{"formula": "trigonal Re2SSe2Te", "sg": "P3m1", "xc": "PBE+D3(BJ)", "volume [Å³ per atom]": 19.9}
{"formula": "half-Heusler yttrium palladium bismuthide", "case": "+3% uniaxial strain along [110]", "xc": "PBE", "volume [Å³ per atom]": 25.6}
{"formula": "hexagonal YNi2Al3", "sg": "P6/mmm", "xc": "LDA (VWN)", "density of states within about 0.4 eV of the Fermi level [states/eV per atom]": 0.480}
{"formula": "zinc-blende GaSb", "sg": "F-43m", "case": "+2% biaxial strain in the (001) plane, other dimensions held", "xc": "RPBE+D3", "energy relative to the unstrained cell [meV/atom]": 7.419, "mean in-plane stress, positive in tension [GPa]": 1.952}
{"formula": "MnFeCo6", "sg": "P4/mmm", "case": "at 6 GPa", "xc": "PBE", "density of states within about 0.2 eV of the Fermi level [states/eV per atom]": 1.492, "spin polarisation near the Fermi level [%]": 38.44, "largest spin moment on one atom [μB]": 2.301}
{"formula": "tetragonal TaAlN", "sg": "P4/nmm", "xc": "PBEsol", "density of states within about 0.2 eV of the Fermi level [states/eV per atom]": 0.379}
{"formula": "orthorhombic SnGe2", "sg": "Pnnm", "xc": "PBEsol", "density of states within about 0.2 eV of the Fermi level [states/eV per atom]": 0.504}
{"formula": "monoclinic Ga5AlP3As3", "sg": "Cm", "case": "+2% uniaxial strain along [100], other dimensions held", "xc": "PBEsol", "hole mass (harmonic mean over directions) [m_e]": 0.155, "energy relative to the unstrained cell [meV/atom]": 3.298, "uniaxial stress, positive in tension [GPa]": 2.445}
{"formula": "BiSb", "sg": "R3m", "xc": "PET-MAD-S 1.6 (machine-learned potential)", "formation energy [eV per atom]": -0.02}
{"formula": "monoclinic Pt4S3Se3Te2", "sg": "Pm", "case": "+3% uniaxial strain along [100]", "xc": "vdW-DF-C09", "volume [Å³ per atom]": 20.9}
{"formula": "zinc-blende SiGe", "sg": "F-43m", "case": "+1.5% biaxial strain in the (001) plane, other dimensions held", "xc": "PBE", "hole mass (harmonic mean over directions) [m_e]": 0.109, "energy relative to the unstrained cell [meV/atom]": 5.292, "mean in-plane stress, positive in tension [GPa]": 2.478}
{"formula": "tetragonal LiInSnSb2", "sg": "P-4m2", "xc": "WC", "calculated band gap [eV]": 0.00}
{"formula": "orthorhombic PtCu", "sg": "Amm2", "xc": "LDA", "formation energy [eV per atom]": 0.13}
{"formula": "IrCo3GeSi3", "sg": "Pm", "case": "on the lattice of IrPt3GeSi3", "xc": "PBE", "density of states within about 0.2 eV of the Fermi level [states/eV per atom]": 0.750}
{"formula": "orthorhombic In4TeSe2S", "sg": "Fmm2", "case": "-4.5% biaxial strain in the (001) plane", "xc": "LDA", "longest distance from Te to its first shell of neighbours [Å]": 2.781, "strain normal to the (001) plane [%]": 3.845}
{"formula": "trigonal NiCoIn", "sg": "P3m1", "xc": "SevenNet-0 (machine-learned potential)", "volume [Å³ per atom]": 13.9}
{"formula": "rhombohedral dibismuth tritelluride", "sg": "R-3m", "case": "+1.2% biaxial strain in the (0001) plane", "observed": "unstrained Bi2Te3 (R-3m): highest zone-centre phonon 134 cm⁻¹ (single crystal, 298 K, A1g Raman mode, bulk, Raman spectroscopy)", "xc": "GFN1-xTB (tight binding)", "remark": "without LO-TO splitting", "highest zone-center phonon [cm⁻¹]": 172}
{"formula": "cubic SnSi7", "sg": "P-43m", "xc": "GFN1-xTB (tight binding)", "volume [Å³ per atom]": 23.0}
{"formula": "orthorhombic Au3Ag3Sn2", "sg": "Pmm2", "case": "+1.6% uniaxial strain along [010], other dimensions held", "xc": "PBEsol", "mean distance to the nearest neighbour [Å]": 2.904, "shortest distance from Ag to its first shell of neighbours [Å]": 2.851, "longest distance from Ag to its first shell of neighbours [Å]": 3.087}
{"formula": "MoVC2", "sg": "Pmma", "case": "+0.5% biaxial strain in the (010) plane", "xc": "PBE", "density of states within about 0.2 eV of the Fermi level [states/eV per atom]": 0.624, "energy relative to the unstrained cell [meV/atom]": 1.021, "mean in-plane stress, positive in tension [GPa]": 3.441}
{"formula": "WO3", "sg": "P4/nmm", "case": "-1.5% biaxial strain in the (100) plane, other dimensions held", "xc": "PBEsol", "remark": "doubtful", "hole mass (harmonic mean over directions) [m_e]": 1.612}
{"formula": "hexagonal silicon(IV) oxide", "sg": "P6_522", "case": "-0.75% uniaxial strain along [0001]", "observed": "unstrained SiO2 (amorphous, fused quartz): density 2200 kg/m³ (298 K)", "xc": "PBEsol", "lattice constant a [Å]": 7.352, "lattice constant c [Å]": 6.995, "density [g/cm³]": 1.829, "mean distance to the nearest neighbour [Å]": 1.610, "shortest distance from O to its first shell of neighbours [Å]": 1.610, "longest distance from O to its first shell of neighbours [Å]": 1.611}
{"formula": "SnSiC2", "sg": "P63mc", "xc": "B3LYP", "calculated band gap [eV]": 2.52}
{"formula": "monoclinic Ge3C", "sg": "C2/m", "case": "+1% biaxial strain in the (010) plane", "xc": "r2SCAN", "longest distance from Ge to its first shell of neighbours [Å]": 2.159, "strain normal to the (010) plane [%]": -0.370}